Calculated properties

| Formula | Symmetry | System | Theory | Remark | Result |
|---|---|---|---|---|---|
| monoclinic SiO<sub>2</sub> | C2/m, no. 12 | substitutional Br on the O site (site 4 of 8), sublattice concentration 1/24 | vdW-DF2 | doubtful: it includes the strain energy of another functional's geometry | energy of substitution 6.01 eV |
| Mn2Pt2Ni7 | C2/m | - | PBEsol+DMFT | - | theoretical band gap E<sub>g</sub> 0.00 eV |
| ordered MoS₀.₅Te₀.₅Se | Pm | - | r2SCAN+rVV10 | - | formation energy per atom -0.64 eV per atom |
| triclinic Fe<sub>4</sub>P<sub>2</sub>O<sub>11</sub> | P-1, no. 2 | - | hybrid DFT (HSE06) | not the ground state | maximum local spin moment 4.277 μB |